DFT results

Compound & Symmetry & Case & Theory & Remark & Result \\
\hline
K$_3$VO(CO$_3$)(O$_2$)$_2$ & Cm, No. 8 & - & r²SCAN & - & powder SHG coefficient 2.19 pm/V; largest nonlinear optical coefficient d with fundamental and second harmonic polarised in the same direction 4.86 pm/V; Miller's rule coefficient Δ 0.588 pm/V \\
RhVO$_4$ & Cmcm, No. 63 & at 300 K & r²SCAN & - & median mean free path of heat-carrying phonons 130 nm; median group speed of heat-conducting phonon modes 3.4 km s⁻¹; median lifetime of the phonons responsible for heat conduction 36 ps \\
Ta$_2$PdSe$_2$S$_4$ & C2/m, No. 12 & free carriers (electrons) & r²SCAN+SOC & The undoped crystal's own electrons and holes change the coefficient by 10 μV/K or more up to 10²¹ per cm³ at 300 K, up to 10²¹ at 600 K and up to 10²¹ at 900 K, and the second set's often at heavier doping and lower temperature too. Those values hang on the overlap, and on giving electrons and holes the same relaxation time. r2SCAN can close a real gap. HSE06 gives these bands no gap & Seebeck coefficient at 900 K and a carrier concentration of 1e+18 cm⁻³ -21 uV/K; Seebeck coefficient at 900 K and a carrier concentration of 1e+19 cm⁻³ -21 uV/K; Seebeck coefficient at 900 K and a carrier concentration of 1e+20 cm⁻³ -21 uV/K; Seebeck coefficient at 900 K and a carrier concentration of 1e+21 cm⁻³ -17 uV/K \\
CaGaO(BO$_3$) & Ccc2, No. 37 & - & r²SCAN & - & index of refraction for a-polarized light 1.644; refractive index for light polarized along the b axis 1.617; refractive index for polarisation parallel to the c-axis 1.678 \\
YAgW2O8 & P2/c & - & r²SCAN & - & RMS atomic displacement (W, a axis, 298 K) 0.072 Å; r.m.s. amplitude of vibration of tungsten parallel to the b axis at 298 K 0.085 Å; u$_{rms}$ of W along c at 298 K 0.084 Å; RMS atomic displacement (O, a axis, 298 K) 0.107 Å; r.m.s. amplitude of vibration of oxygen parallel to the b axis at 298 K 0.113 Å; u$_{rms}$ of O along c at 298 K 0.109 Å \\
Rh2CoSn & I4/mmm & - & r²SCAN & - & root-mean-square displacement of Rh along one axis at 298 K 0.073 Å; root-mean-square displacement of Co along one axis at 298 K 0.075 Å; root-mean-square displacement of Sn along one axis at 298 K 0.070 Å \\
BaC$_2$O$_4$·H$_2$O & C2/m, No. 12 & - & r²SCAN & - & energy above hull (E$_{hull}$) 46 meV atom⁻¹; atomisation energy per atom 5.31 eV per atom; theoretical density 3.45 g/cc \\
CsNa$_2$Cl$_3$·2H$_2$O & C2/c, No. 15 & free carriers (electrons) & r²SCAN+SOC & - & Seebeck coefficient at 300 K and a carrier concentration of 1e+18 cm⁻³ -385 uV/K; Seebeck coefficient at 300 K and a carrier concentration of 1e+19 cm⁻³ -196 uV/K; Seebeck coefficient at 300 K and a carrier concentration of 1e+20 cm⁻³ -60 uV/K \\
MgAgAs-type ErPtSb & - & at 300 K & r²SCAN & - & median mean free path of heat-carrying phonons 27 nm; median group speed of heat-conducting phonon modes 1.8 km s⁻¹; median lifetime of the phonons responsible for heat conduction 15 ps \\
Sr3Ta6Si4O26 & P-62m & electrons & r²SCAN+SOC & - & Seebeck coefficient at 900 K and a carrier concentration of 1e+18 cm⁻³ -717 uV/K; Seebeck coefficient at 900 K and a carrier concentration of 1e+19 cm⁻³ -518 uV/K; Seebeck coefficient at 900 K and a carrier concentration of 1e+20 cm⁻³ -320 uV/K; Seebeck coefficient at 900 K and a carrier concentration of 1e+21 cm⁻³ -127 uV/K \\
In$_2$PaBr$_6$ & P2$_1$/c, No. 14 & - & r²SCAN+rVV10 & - & average second-order on-site IFC of In atoms 17 N/m; average second-order on-site IFC of Pa atoms 206 N/m; average second-order on-site IFC of Br atoms 51 N/m \\
BaAl$_4$O$_7$ & Pnma, No. 62 & - & r²SCAN & - & static relative permittivity 13.2 \\
parkerite-type Pd$_3$Bi$_2$Se$_2$ & - & - & HSE06+SOC & - & undoped electrical conductivity over relaxation time at 300 K 200 ×10¹⁸ per Ω m s; undoped electrical conductivity over relaxation time at 600 K 190 ×10¹⁸ per Ω m s; undoped electrical conductivity over relaxation time at 900 K 190 ×10¹⁸ per Ω m s \\
ZnNi$_9$O$_{10}$ & P$\bar{1}$, No. 2 & - & r²SCAN+U and HSE06 & - & largest ω$_{LO}$ among the polar modes 591 cm⁻¹ \\
Ba$_6$Os$_2$ON$_6$ & R$\bar{3}$, No. 148 & - & r²SCAN & - & total DOS at the Fermi energy calculated with SOC 0.26 per eV per atom \\
CaFe2O4-type BaDy$_2$S$_4$ & - & - & r²SCAN+rVV10 & - & formation enthalpy -2.51 eV per atom \\